Calculated properties

SrGe2As2 (space group P42mc) / r²SCAN+rVV10 / elastic stiffness C11 125 GPa / elastic stiffness C12 14.9 GPa / elastic stiffness C13 26.9 GPa / elastic stiffness C33 95.9 GPa / elastic stiffness C44 26.5 GPa / elastic stiffness C66 15.6 GPa
Ni21InB20 (space group Pm-3m) / r2SCAN / ħω_p (intraband, unscreened) 2.52 eV / ħω of the lowest plasmon 11.74 eV / −Re(ε)/Im(ε) at a wavelength of 633 nm 0.02 / solar absorptance at zero transmittance 48 % / visible light transmittance of a 10 nm film 34 % / ⟨ε2^inter⟩ (800–2500 nm) 29
ullmannite-type NiSbSe / HSE06 / theoretical bandgap 0.00 eV
nickel trifluoride (space group P2/m) / r²SCAN+U+rVV10 / magnetization M 0.50 μB/atom
Ag3ZnGaAl (space group P21/m) / r2SCAN / Ga 4p orbital occupancy per atom 2.4 / barycentre of the filled part of the Ga 4p band referenced to the Fermi energy -4.30 eV / Al 3p orbital occupancy per atom 2.4 / barycentre of the filled part of the Al 3p band referenced to the Fermi energy -4.16 eV
Ba2Mg2Sb2O (space group P63/mmc) / r²SCAN+rVV10 / average volume of barium atoms by Bader partitioning 28.4 Å3 / average volume of magnesium atoms by Bader partitioning 7.0 Å3 / average volume of antimony atoms by Bader partitioning 54.7 Å3 / average volume of oxygen atoms by Bader partitioning 17.8 Å3
La2Ir5Zn5 (space group Pmmm) / r2SCAN / width of the photon-energy range with hyperbolic dispersion 0.00 eV / ⟨ε2^inter⟩ (800–2500 nm) 38
Ag3InBr8 (space group C2/m) / r²SCAN+rVV10 / barycentre of the filled part of the Br 4p band referenced to the Fermi energy -2.52 eV
YHSe (space group P-6m2) / r2SCAN / Y 4d orbital occupancy per atom 2.0 / H 1s orbital occupancy per atom 1.2 / normalized first moment of the occupied H 1s projected density of states about the VBM -3.27 eV / Se 4p orbital occupancy per atom 4.6 / normalized first moment of the occupied Se 4p projected density of states about the VBM -2.50 eV
MnPdO4 (space group P21/c) / r²SCAN+U / electron effective mass m* 0.99 mₑ
La6CoPd2 (space group P21/c) / r2SCAN / La 5d orbital occupancy per atom 2.2 / barycentre of the filled part of the La 5d band referenced to the Fermi energy -1.51 eV / La 4f orbital occupancy per atom 0.1 / barycentre of the filled part of the La 4f band referenced to the Fermi energy -1.57 eV / Co 3d orbital occupancy per atom 7.9 / barycentre of the filled part of the Co 3d band referenced to the Fermi energy -1.90 eV
HfVMo (space group Imma) / r2SCAN / ħω_p (intraband, unscreened) 4.15 eV / lowest unscreened intraband plasma energy over electric-field directions 3.53 eV / solar absorptance at zero transmittance 36 % / visible light transmittance of a 10 nm film 12 % / ⟨ε2^inter⟩ (800–2500 nm) 48
NaFeTiTe3 (space group P-1) / r2SCAN / nearest-neighbour spacing d(Fe–Fe) 2.49 Å / distance between the nearest iron and tellurium atoms 2.57 Å / distance between the nearest titanium and tellurium atoms 2.74 Å / distance between the nearest sodium and tellurium atoms 3.18 Å
Bi2NiO6 (space group P42/mnm) / r²SCAN+U / average volume of bismuth atoms by Bader partitioning 12.8 Å3 / average volume of nickel atoms by Bader partitioning 8.8 Å3 / average volume of oxygen atoms by Bader partitioning 13.2 Å3
Y2OTe2 (space group Ibam) / r²SCAN+rVV10 / formation energy -2.39 eV per atom
RbVO2(IO3)2 (space group P-1) / r2SCAN / avg. Bader charge (Rb) 0.91 e / avg. Bader charge (V) 2.26 e / avg. Bader charge (I) 2.70 e / avg. Bader charge (O) -1.07 e
Sc5ZnGa4 (space group P4/mmm) / r2SCAN / width of the photon-energy range with hyperbolic dispersion 0.00 eV / ⟨ε2^inter⟩ (800–2500 nm) 26
Na2Ba3Cr4F20 (space group P21/c) / r²SCAN+U / Curie–Weiss temperature 0.60 K
C15H18N4O2 (space group P-1) / r²SCAN+rVV10 / mean atomic volume 8.7 Å^3/atom
Sr4CrTaO8 (space group Cmmm) / r²SCAN+U / linear pressure coefficient of Eg -5.1 meV/GPa / theoretical band gap volume deformation potential 0.70 eV / theoretical hydrostatic deformation potential of the lowest direct gap (dE/d ln V) 0.65 eV / log-log slope of magnetic moment versus volume 0.17 / bulk modulus (K) 137 GPa
Na3Cu2SbO6 (space group C2/m) / r2SCAN / elastic stiffness C11 137 GPa / elastic stiffness C12 74.0 GPa / elastic stiffness C13 46.4 GPa / elastic stiffness C22 298 GPa / elastic stiffness C23 51.1 GPa / elastic stiffness C33 179 GPa
Sr2P4O12·6H2O (space group P-1) / r²SCAN shifted to the HSE06 gap / threshold energy for direct absorption of 1 per micrometer 7.91 eV / theoretical optical absorption onset relative to Eg 0.52 eV / threshold energy for direct absorption of 10 per micrometer 9.18 eV / direct-transition absorption coefficient α(589 nm) 0.00 per μm / ideal solar cell efficiency for a 0.5 μm thick absorber with direct absorption only 0.0 %
Sr6Ga2RuO12 (space group C2/m) / r2SCAN / elastic stiffness C11 206 GPa / elastic stiffness C12 60.5 GPa / elastic stiffness C13 88.7 GPa / elastic stiffness C22 207 GPa / elastic stiffness C23 88.4 GPa / elastic stiffness C33 234 GPa
NaTlBaO3 (space group C2/c) / r2SCAN / O 2p orbital occupancy per atom 5.1 / normalized first moment of the occupied O 2p projected density of states about the VBM -1.37 eV
Cu3MgScSe4 (space group P-43m) / r2SCAN / formation energy -0.86 eV per atom
CuCrAsO6 (space group P42nm) / r²SCAN+U / average volume of copper atoms by Bader partitioning 7.5 Å3 / average volume of chromium atoms by Bader partitioning 6.7 Å3 / average volume of arsenic atoms by Bader partitioning 5.8 Å3 / average volume of oxygen atoms by Bader partitioning 10.7 Å3
BiCoIrO6 (space group P42nm) / r²SCAN+U / Bi 6s orbital occupancy per atom 1.2 / normalized first moment of the occupied Bi 6s projected density of states about the VBM -9.28 eV / Bi 6p orbital occupancy per atom 1.1 / normalized first moment of the occupied Bi 6p projected density of states about the VBM -5.11 eV / Co 3d orbital occupancy per atom 7.1 / normalized first moment of the occupied Co 3d projected density of states about the VBM -2.77 eV
BaPtAgSn2 (space group P4/nmm) / r2SCAN / ħω_p (intraband, unscreened) 4.57 eV / lowest unscreened intraband plasma energy over electric-field directions 3.85 eV / ħω of the lowest plasmon 11.09 eV / −Re(ε)/Im(ε) at a wavelength of 633 nm 0.50 / solar absorptance at zero transmittance 40 % / visible light transmittance of a 10 nm film 38 %
Zr2NbIn (space group P4/mmm) / r2SCAN / intensity reflection coefficient at 450 nm 55 % / intensity reflection coefficient at 550 nm 49 % / intensity reflection coefficient at 633 nm 47 % / intensity reflection coefficient at 650 nm 48 %
Cs2PaBr2Cl4 (space group C2/m) / r²SCAN+rVV10 shifted to the HSE06 gap / threshold energy for direct absorption of 1 per micrometer 4.59 eV / theoretical optical absorption onset relative to Eg 1.25 eV / threshold energy for direct absorption of 10 per micrometer 6.32 eV / direct-transition absorption coefficient α(589 nm) 0.00 per μm / ideal solar cell efficiency for a 0.5 μm thick absorber with direct absorption only 0.1 %
Y4ZnS2 (space group Cmcm) / r2SCAN / ρ × λ (worst axis) 38.6 ×10⁻¹⁶ Ω m²
SrNi6As2 (space group P4/mmm) / r2SCAN / intensity reflection coefficient at 450 nm 45 % / intensity reflection coefficient at 550 nm 56 % / intensity reflection coefficient at 633 nm 62 % / intensity reflection coefficient at 650 nm 62 %